First-principles data

the Ruddlesden-Popper phase Ca3Hf2O7 (under stress-free conditions) was studied in HSE06 on r2SCAN+rVV10 geometries (remark: not checked against measurements), where its energy relative to 2 perovskite CaHfO3 + 1 rock-salt CaO equals 182.1 meV per formula unit.